Calculated properties

We ran DFT (r2SCAN) on a Zn atom (bonded to 4 O; 3.18 Å from the defect) at an O vacancy (charge 0; the missing O was bonded to 2 In, 1 Ga and 1 Zn; nearest metals In at 2.3 Å, In at 2.4 Å, Zn at 2.5 Å, Ga at 3.0 Å and Zn at 3.2 Å) in amorphous multicomponent oxide with In, Ga and Zn cations in a mole ratio of 2:1:3 (remark: such values missed their lab check; a learned potential made the glass) and found that its quadrupole coupling C_Q of ⁶⁷Zn is -16.7 MHz and its field-gradient asymmetry η is 0.60.
When B incorporated on the Se sublattice (B_Se) in rhombohedral bismuth selenide (R-3m, #166) (at the 3a Wyckoff position with 6 Bi nearest neighbours, average distance 3.07 Å) is calculated with DD-RSH-CAM (remark: spin-orbit coupling matters here, and is left out; an unsure finite-size correction; this method missed its lab check), the transition level above valence band (+5/+3) is 0.43 eV and the transition level below conduction band (+5/+3) is 0.32 eV.
We ran ωB97M-V//r2SCAN+rVV10 on the ligand transfer F* + SiF3Cl → Cl* + SiF4, which hands Cl to a top Zn atom (originally bonded to 4 F and 1 O) on fluorinated wurtzite ZnO(10-10), with 11.9 F per nm² (1.34 nm² cell) (remark: not checked against measurements; other bonds change too; the surface is metastable, as it has a lower form) and found that its reaction energy (from the separated reactants to the adsorbed products, before desorption) is -0.95 eV.
We ran r2SCAN on HSE06 geometries on Mg on B's site next to interstitial H in BN (F-43m) (charge +1, spin 1/2, about Cs symmetry, nucleus: N with 3 B at 1.52 Å and 1 Mg at 1.86 Å, with the most spin) (remark: probably depends on the cell's size; in a test radical the isotropic part was over 25% off the all-electron value) and found that its isotropic ¹⁴N hyperfine coupling a is 14.4 MHz and its axial ¹⁴N hyperfine coupling b (A∥ = a + 2b) is 12.8 MHz.
We ran PBEsol on HSE06 geometries on H at an interstitial site neighboring Ta incorporated on the Hf sublattice (Hᵢ–Ta_Hf) in ordered Hf₀.₅Zr₀.₅O₂ (Pc, #7) (polar orthorhombic phase, Hf and Zr in alternate (001) planes, charge -1, spin 1/2, about C1 symmetry, nucleus: O with 2 Zr at 2.05 to 2.16 Å, 1 Hf at 2.06 Å and 1 Ta at 2.75 Å, 2.75 Å from the atom with the most spin) and found that its isotropic ¹⁷O hyperfine coupling a is -10.1 MHz, its axial ¹⁷O hyperfine coupling b (A∥ = a + 2b) is -0.69 MHz, its quadrupole coupling eQVzz/h of ¹⁷O is -1.17 MHz and its net spin on the atom (in its Voronoi cell) is 0.010 electrons.
We ran TASK on V_Si near the SiO₂/Si₀.₇₅Ge₀.₂₅(001) interface (Si₀.₇₅Ge₀.₂₅ pseudomorphic to Si) (3.5 Å from interface 1 on the Si₀.₇₅Ge₀.₂₅ side) (remark: one site in one model; shallow levels aren't counted; a nearby site is lower; a lower state of another sort isn't counted; includes a wider rearrangement of the stack) and found that its stable charge with the Fermi level at the VBM of Si0.75Ge0.25 is 0.00 e and its stable charge with the Fermi level at the CBM of Si0.75Ge0.25 is -2 e.
When Ta incorporated on the Ti sublattice (Ta_Ti) in rutile (titanium dioxide) (charge 0, spin 1/2, about C2v symmetry, nucleus: Ti with 6 O at 1.92 to 2.00 Å, 3.56 Å from the atom with the most spin, mean of 2 alike) is calculated with PBEsol on HSE06 geometries (remark: not checked against measurements; the defect's images may have set the spin's place), the quadrupole coupling eQVzz/h of ⁴⁷Ti is -12.0 MHz.
When an O atom (bonded to 2 Ga and 1 Zn; 1.90 Å from the defect) at interstitial H (charge +1; as a hydroxyl; nearest metals Zn at 2.5 Å, Ga at 2.6 Å, In at 2.6 Å, In at 2.7 Å and In at 2.7 Å) in amorphous multicomponent oxide with In, Ga and Zn cations in a mole ratio of 2:3:1 is calculated with HSE06 on r2SCAN geometries (remark: such values missed their lab check; a learned potential made the glass), the quadrupole coupling C_Q of ¹⁷O is 6.00 MHz.
We ran hybrid DFT (HSE06) on Se-site As in free-standing 1T-HfSe₂ single layer (remark: depends on the cell's size; such values missed their lab check) and found that its transition level above valence band (+2/+1) is -0.31 eV, its transition level below conduction band (+2/+1) is 1.67 eV and its transition level relative to the vacuum level (+2/+1) is -6.44 eV.
We ran RPBE//r2SCAN+rVV10 on the etch step (*F)(*O)2(*OH)GaF2 → the surface without it + GaF3(g) (GaF3 leaving; once the site has reacted with 3 HF) on pristine (010) facet of β-phase Ga₂O₃ (supercell cross-section 1.37 nm²) (remark: not checked against measurements; it's only for a move to another site; the surface is metastable, as it has a lower form) and found that its reaction energy (to the adsorbed products, before desorption) is 0.08 eV.
We ran LAK on r2SCAN geometries on an O atom (bonded to 1 In and 2 Ga at 1.84 to 2.12 Å) in amorphous oxide of In and Ga in the atomic ratio 3:1 (non-defective cell, melt-quench realization 8) (remark: such values missed their lab check; a learned potential made the glass) and found that its quadrupole coupling C_Q of ¹⁷O is -5.37 MHz.
When the reaction Hf(CH3O)(MeCp)2(NH2)* + H* → Hf(MeCp)2(NH2)* + CH3OH* on Hf/N-terminated HfN(100) is calculated with r2SCAN+rVV10//rev-vdW-DF2 (remark: this method puts whole depositions too far uphill), the reaction energy (each species adsorbed separately) is 2.05 eV.